First-principles data

TaRu$_{5}$Si$_{4}$ (space group P4/mmm)
functional: rMS-RPBEl
energy of formation: -0.64 eV per atom

Rb$_{2}$Ga$_{2}$SiGe (space group P$\bar{6}$m2)
functional: MACE-MPA-0 (machine-learned potential)
shear modulus (Hill average): 20.51 GPa
Young's modulus (Hill average): 50.58 GPa
elastic constant C11: 82.82 GPa
elastic constant C12: 27.69 GPa
elastic constant C13: 10.80 GPa
elastic constant C33: 42.00 GPa